Computed values

Crystal & Space group & Case & Method & Remark & ¹⁷O isotropic hyperfine coupling constant [MHz] & Anisotropic ¹⁷O hyperfine coupling constant b (A∥ = a + 2b) [MHz] \\
\hline
quartz (SiO$_{2}$) & P3$_{2}$21 & missing O atom, charge +1, spin 1/2, about C1 symmetry, nucleus: O with 2 Si at 1.61 Å, 3.58 Å from the atom with the most spin & r2SCAN on HSE06 geometries & this charge is never the stable one; in a test radical the isotropic part was over 25% off the all-electron value & -4.03 & -0.76 \\